DFT results

We ran r²SCAN on HSE06 geometries on an Al–N defect pair (Al_Si–N_O) in low quartz (SiO2) (charge +1, spin 1/2, about C1 symmetry, nucleus: O with 1 Si at 1.59 Å and 1 Al at 1.69 Å, 2.61 Å from the atom with the most spin) (remark: in a test radical the isotropic part was over 25% off the all-electron value) and found that its isotropic hyperfine parameter a for ¹⁷O is -12.1 MHz and its uniaxial hyperfine constant b of the oxygen-17 nucleus (A∥ = a + 2b) is -2.53 MHz.